DFT results

In4AlAsSb4 (R3m) by DFT (LDA) => calculated band gap 0.00 eV